Simulation summary

compound & symmetry & system & theory & result \\
\hline
rhombohedral RhAgS$_2$ & No. 160 & - & r2SCAN & formation energy per atom -0.43 eV/atom \\
orthorhombic CrGdB$_4$ & No. 55 & (041) surface & r2SCAN+rVV10 & surface energy γ 2.83 J m⁻² \\
triclinic GaFeBi$_2$O$_6$ & No. 1 & - & HSE06 & volume per atom 13.5 Å³/atom \\
rhombohedral V$_2$Ti$_2$C$_3$ & No. 166 & - & r2SCAN & shear modulus 152 GPa; elastic modulus 377 GPa \\